First-principles data

Task: estimate the rev-vdW-DF2 result for NiCp(NO) adsorbed on Al-terminated Ni2Al3(10-11) (remark: some starts fell apart, so it may be short-lived).
Answer: adsorbate N–O bond length 1.50 Å